Calculated properties

Task: estimate the PBE result for NiCu2 in I4/mmm (-0.8% biaxial strain in the (001) plane).
Answer: Fermi-surface average of v_F 4.491 10⁵ m/s, strain energy per atom 0.630 meV per atom and mean in-plane stress (negative in compression) -1.144 GPa

Task: estimate the LDA result for AuGaO2 in P4mm.
Answer: Fermi-surface average of v_F 2.247 10⁵ m/s

Task: estimate the PBEsol result for WC (tungsten carbide) in P63mc (remark: doubtful).
Answer: Fermi-surface average of v_F 3.443 10⁵ m/s

Task: estimate the revPBE result for ZnGePSb in Pmm2 (constrained to the ZnSiPSb lattice).
Answer: Fermi-surface average of v_F 3.817 10⁵ m/s

Task: estimate the revPBE result for B2 TiCu in Pm-3m.
Answer: Fermi-surface average of v_F 2.994 10⁵ m/s and highest spin moment of any atom 0.570 μB

Q: What does r2SCAN give for ordered Hf0.5Zr0.5N in P-6m2 (remark: doubtful)?
A: The Fermi-surface average of v_F is 4.749 10⁵ m/s.

Task: estimate the AM05 result for ZrN (zirconium mononitride) in P63/mmc (uniaxial strain ε = +1% along [0001]) (remark: doubtful).
Answer: Fermi-surface average of v_F 4.751 10⁵ m/s

Q: What does AM05 give for BaGe (barium monogermanide) in Cmcm (remark: doubtful)?
A: The Fermi-surface average of v_F is 3.428 10⁵ m/s.

Q: What does PBEsol give for fcc nickel hydride?
A: The Fermi-surface average of v_F is 4.303 10⁵ m/s.

Task: estimate the PBE result for Ga2Cu in P4/mmm (remark: doubtful).
Answer: Fermi-surface average of v_F 10.68 10⁵ m/s

Q: What does r2SCAN give for ZrHfSi2 in Pmmm (on the lattice of ZrTiSi2)?
A: The Fermi-surface average of v_F is 5.995 10⁵ m/s.

Task: estimate the LDA result for ordered Ta0.5Nb0.5P in Pmm2 (remark: doubtful).
Answer: Fermi-surface average of v_F 3.275 10⁵ m/s

Q: What does PBEsol give for PtAl3 in P4/mmm (remark: doubtful)?
A: The Fermi-surface average of v_F is 7.992 10⁵ m/s.

Task: estimate the PBE result for AuSn2 in Fm-3m (remark: doubtful).
Answer: Fermi-surface average of v_F 9.207 10⁵ m/s

Q: What does PBEsol give for Ag3Sb in Pmm2 (+2% biaxial strain in the (100) plane) (remark: doubtful)?
A: The Fermi-surface average of v_F is 8.297 10⁵ m/s.

Q: What does PBE give for L12 Fe3Ni (remark: doubtful)?
A: The Fermi-surface average of v_F is 2.721 10⁵ m/s.